According to r2SCAN, CaMgSe2 in R3m has a computed direct gap Eg,dir of 3.113 eV.
At the PBEsol+D3(BJ) level, NaInTe2 in P-4m2 shows a conduction-band effective mass of 0.14 m_0.
According to AM05, L12 Fe3Pt in Pm-3m has a lowest zone-center optical phonon frequency (negative if imaginary) of 144.9 cm⁻¹.
According to PBEsol, InGaAl3As5 in Imm2 has a computed direct gap Eg,dir of 0.945 eV.
According to MACE-MPA-0 (machine-learned potential), LiAgTe in F-43m has a volume per atom of 23.6 Å³ per atom.
According to r2SCAN, Cs3SO4H in P-43m has a computed direct gap Eg,dir of 3.509 eV.
According to LDA, chalcopyrite ZnSnP2 has a volume per atom of 21.6 Å³ per atom.
According to r2SCAN, BaAuGe3 in I4mm has a theoretical density of 8.069 g cm⁻³, a mean distance to the closest neighbouring atom of 2.794 Å, a cell parameter a of 4.689 Å, a length of lattice vector c of 10.34 Å and an Au-site bond length averaged over the 5 nearest neighbours of 2.628 Å.